Calculated properties

Within r2SCAN+rVV10, bismuth(0001)/rutile-type tin dioxide (110) (remark: this method failed a lab check: a work of adhesion's change between two substrates) is found to have a separation work of 0.69 J/m², an interfacial work of adhesion (bounded above by 2γ of the metal) of 0.62 J/m² and a Young–Dupré contact angle of 0 deg.
cubic niobium monoxide (110) grown on titanium dioxide (101) (I4₁/amd) was studied in r2SCAN+rVV10 (remark: this method failed a lab check: work of separation), where its ideal work of separation (W_sep) equals 1.40 J/m².
Within r2SCAN+rVV10, trigonal lanthanum oxide (011̄1) grown on orthorhombic barium zinc oxysulfide (011) is found to have an ideal work of separation (W_sep) of 0.91 J/m², a smallest cross-interface atomic separation of 2.02 Å and an interfacial dipole of -0.38 eV.
Within r2SCAN+rVV10, orthorhombic bismuth indate (010) grown on monoclinic arsenic triselenide (010) is found to have an ideal work of separation (W_sep) of 0.55 J/m², a smallest cross-interface atomic separation of 1.76 Å and an interfacial dipole of -0.38 eV.
cubic yttrium dodecaboride (110) grown on tetragonal CdZnTe₂(100) [zincblende (110)] was studied in r2SCAN+rVV10 (remark: this method failed a lab check: work of separation), where its ideal work of separation (W_sep) equals 1.13 J/m².
Fm-3m HfN(100) on Pm-3m NdCd(110) was studied in r2SCAN+rVV10, where its ideal work of separation (W_sep) equals 2.05 J/m², its smallest cross-interface atomic separation equals 2.66 Å and its Φ(HfN) − Φ(NdCd) equals -1.32 eV.
Within r2SCAN+rVV10, rhombohedral GST124(0001) grown on orthorhombic rubidium trisulfide (110) is found to have an ideal work of separation (W_sep) of 0.22 J/m², a smallest cross-interface atomic separation of 3.41 Å and an interfacial dipole of 0.86 eV.
Within r2SCAN+rVV10, cubic indium arsenide (110) grown on orthorhombic zinc orthostannate (010) [spinel (110)] is found to have an ideal work of separation (W_sep) of 1.58 J/m², a smallest cross-interface atomic separation of 2.11 Å and an interfacial dipole of 0.05 eV.
I4/mcm Co2B(101) on I4/mmm Mn2Au(103) was studied in r2SCAN+rVV10, where its ideal work of separation (W_sep) equals 3.53 J/m², its smallest cross-interface atomic separation equals 2.26 Å and its Φ(Co₂B) − Φ(Mn₂Au) equals 0.02 eV.
Within r2SCAN+rVV10, 1:2 ordered perovskite barium magnesium niobate (0001) grown on monoclinic tantalum pentoxide (100) is found to have an ideal work of separation (W_sep) of 1.40 J/m², a smallest cross-interface atomic separation of 1.89 Å and an interfacial dipole of -2.73 eV.
F-43m BP(110) on P-4m2 AlInP2(112) [zincblende (110)] was studied in r2SCAN+rVV10, where its ideal work of separation (W_sep) equals 1.68 J/m², its smallest cross-interface atomic separation equals 1.96 Å and its interfacial dipole equals 0.85 eV.
Within r2SCAN+rVV10, gold(001)/hafnium oxide (1̄11) (baddeleyite type) (remark: this method failed a lab check: a work of adhesion's change between two substrates) is found to have a separation work of 0.85 J/m², an interfacial work of adhesion (bounded above by 2γ of the metal) of 0.85 J/m² and a Young–Dupré contact angle of 113 deg.
orthorhombic KAs(001) grown on tetragonal Ba₃In₂O₆(001) was studied in r2SCAN+rVV10, where its ideal work of separation (W_sep) equals 0.42 J/m², its smallest cross-interface atomic separation equals 2.47 Å and its interfacial dipole equals -0.66 eV.
Within r2SCAN+rVV10, α-Mg₃Sb₂(0001) grown on antifluorite potassium telluride (111) is found to have an ideal work of separation (W_sep) of 0.61 J/m², a smallest cross-interface atomic separation of 2.82 Å and an interfacial dipole of 1.40 eV.
Within r2SCAN+rVV10, Cmce Ba2PdF6(100) on Fm-3m PbS(100) is found to have an ideal work of separation (W_sep) of 0.76 J/m², a smallest cross-interface atomic separation of 2.45 Å and an interfacial dipole of -0.12 eV.
bismuth(0001)/wolframite-type indium tantalate (010) was studied in r2SCAN+rVV10 (remark: this method failed a lab check: a work of adhesion's change between two substrates), where its separation work equals 0.52 J/m² and its interfacial work of adhesion (bounded above by 2γ of the metal) equals 0.52 J/m².
orthorhombic lead zirconate (011) grown on cubic cesium hydride (111) was studied in r2SCAN+rVV10, where its ideal work of separation (W_sep) equals 0.78 J/m², its smallest cross-interface atomic separation equals 1.96 Å and its interfacial dipole equals 2.98 eV.
monoclinic zirconium tritelluride (001) grown on rhombohedral aluminum fluoride (112̄0) was studied in r2SCAN+rVV10 (remark: this method failed a lab check: work of separation), where its ideal work of separation (W_sep) equals 0.23 J/m².
orthorhombic indium oxyfluoride (100) grown on cubic SiGe(110) was studied in r2SCAN+rVV10, where its ideal work of separation (W_sep) equals 2.05 J/m², its smallest cross-interface atomic separation equals 1.66 Å and its interfacial dipole equals 0.71 eV.
tetragonal yttrium disilicide (001) grown on tetragonal TiAlN₂(001) [rock salt (100)] was studied in r2SCAN+rVV10, where its ideal work of separation (W_sep) equals 1.92 J/m², its smallest cross-interface atomic separation equals 1.98 Å and its Φ(YSi₂) − Φ(TiAlN₂) equals 2.88 eV.
β-Mo₂N(001) grown on cubic magnesium ditelluride (100) was studied in r2SCAN+rVV10 (remark: this method failed a lab check: work of separation), where its ideal work of separation (W_sep) equals 1.81 J/m².
lead(111)/spinel-type magnesium aluminate (001) was studied in r2SCAN+rVV10 (remark: this method failed a lab check: a work of adhesion's change between two substrates), where its separation work equals 0.40 J/m², its interfacial work of adhesion (bounded above by 2γ of the metal) equals 0.40 J/m² and its Young–Dupré contact angle equals 98 deg.
Within r2SCAN+rVV10, hexagonal cadmium sulfide (101̄0) grown on tetragonal barium tungstate (101) is found to have an ideal work of separation (W_sep) of 0.55 J/m², a smallest cross-interface atomic separation of 2.26 Å and an interfacial dipole of 1.72 eV.
Within r2SCAN+rVV10, platinum(111)/Pd-terminated delafossite-type PdCoO₂(0001) is found to have a separation work of 4.41 J/m², an interfacial work of adhesion (bounded above by 2γ of the metal) of 4.20 J/m², a Young–Dupré contact angle of 0 deg and an interlayer distance at the interface of 2.32 Å.